DFT results

[r²SCANh] Ag15GaAl16Te8S24 (space group P1): calculated band gap with spin-orbit coupling = 2.21 eV, density = 4.33 g/cm³
[r2SCAN] Li3Sr3MgGa5Al8N16 (space group P1), neutral Ga vacancy: change of the net moment by a vacancy = 1 μB
[r²SCAN+rVV10] tetragonal Tb5Ag2Sb (space group I4/mcm) (remark: 4f levels left out): calculated band gap = 0.00 eV
[r2SCAN] tetragonal ordered BeTe0.5Se0.5 (space group I-42d): bulk modulus = 68 GPa
[r2SCAN] orthorhombic Mo3Ge2Si4 (space group Fmmm), species: Fe O2: energy given off on taking up solid Fe = 0.11 eV per Fe atom, mass that the first step takes up as Fe = 41.0 %, energy given off on taking up O2 = 8.51 eV per molecule, mass that the first step takes up as O2 = 8.2 %
[r2SCAN] hexagonal Hf3MnBe5 (space group P-62m): density = 8.56 g/cm³, energy above competing phases = 97 meV/atom, cohesive energy = 4.69 eV/atom, states at Fermi level = 0.31 per eV per atom
[r2SCAN] Sc2W3O12 (space group R-3c), (01-12) surface: surface energy = 0.39 J/m2
[r2SCAN] NiGa4N5 (space group P-4m2), neutral N vacancy, N-rich: defect formation energy = -0.09 eV
[HSE06] orthorhombic KSrPO4 (space group Pnma): calculated band gap = 7.10 eV
[r²SCAN+rVV10] rhombohedral CsRbAu (space group R3m) (remark: the magnetic order is undecided): largest atomic moment = 0.02 μB, magnetisation = 0.03 T, size of the spin polarisation at Fermi level = 13 %
[r2SCAN] LaScS2 (space group R-3m): bulk modulus = 93 GPa
[HSE06] orthorhombic K2CdO2 (space group Pbcn): calculated band gap = 2.73 eV
[r2SCAN] monoclinic Na3BN2 (space group P2_1/c), neutral N-site vacancy (V(N)), N-rich: defect formation energy = 3.46 eV
[r2SCAN] tetragonal KGd2H2S2(001) surface (space group I4/mmm): work function = 2.25 eV
[r²SCAN+rVV10] tetragonal Mg2CdZnSe4 (space group I-42m): elongation of the equilibrium shape = 1, flatness of the equilibrium shape = 1.01, share of the equilibrium shape on its main form of face = 66 %, mean surface energy of the equilibrium shape = 0.57 J/m², formation energy of a 5 nm particle = -0.984 eV per atom, sphericity of the equilibrium shape = 0.90
[HSE06] triclinic Lu3TaV7SiO24 (space group P1): energy of formation = -2.83 eV/atom